Computed values

Within PBEsol, PdAlO2 [R-3m] is found to have a D(E) averaged from about 0.2 eV below to about 0.2 eV above EF of 0.122 states/eV per atom, a Voigt–Reuss–Hill shear modulus of 99.72 GPa, a VRH Young's modulus of 257.3 GPa, an elastic stiffness constant C11 of 342.0 GPa, an elastic stiffness constant C12 of 109.0 GPa and an elastic stiffness constant C13 of 85.72 GPa. Within PBEsol, SrMgSSe [R3m] is found to have a volume of 23 Å^3/atom.